DFT results

| Formula | Space group | Case | Theory | Result | measured |
|---|---|---|---|---|---|
| tetragonal ordered TiPtGe₀.₅Si₀.₅ | P4̄m2, tetragonal | - | PET-OMAD-S (machine-learned potential) | bulk modulus K 164 GPa | - |
| AlB2-type titanium diboride | - | (0001) in-plane biaxial strain of -4.5% | r²SCAN | bulk resistivity at room temperature 4.6 μΩ·cm | unstrained TiB2 (P6/mmm): resistivity = 6.7 μΩ cm (single crystal, 298 K, 16.5 and 90 deg orientation to growth axis) |
| tetragonal Zn₂MgO₃ | I4̄m2, tetragonal | +1.5% strain applied along the [001] axis | GGA-PBEsol | longitudinal sound velocity vl (polycrystalline) 6.340 km s⁻¹; transverse sound velocity vt of the polycrystalline aggregate 2.945 km s⁻¹; elastic-constant Debye temperature TD 433.3 K | - |
| tetragonal ZnCd₂Se₃ | I4̄m2, tetragonal | - | Stillinger-Weber (force field) | volume 25.9 Å³ per atom | - |
| tetragonal Nb₂Ta | I4/mmm, tetragonal | - | GGA-PBE | E_f -0.01 eV per atom | - |
| LaZn | Pm-3m | at 4 GPa | GGA-PBE | theoretical VBM–CBM gap 0.00 eV | LaZn (B2, Pm-3m) at ambient pressure: band gap = 0 eV (a metal, no gap) |
| tetragonal AlAgTi | I4mm, tetragonal | cell parameters taken from TiCuAl | r²SCAN | ρλ figure of merit for basal-plane transport 12.45 10⁻¹⁶ Ω m²; c-axis resistivity scaling figure of merit (ρ0λ) 11.56 10⁻¹⁶ Ω m² | - |
| TiWN | P3m1 | - | GGA-PBEsol | mean density of states in a window of roughly ±0.2 eV centred on EF 0.397 states/eV per atom; Fermi velocity averaged over the Fermi surface 5.469 10⁵ m/s; isotropic shear modulus μ (Hill approximation) 142.5 GPa; aggregate Young's modulus Y (VRH) 364.1 GPa; C11 486.6 GPa; C12 128.0 GPa | - |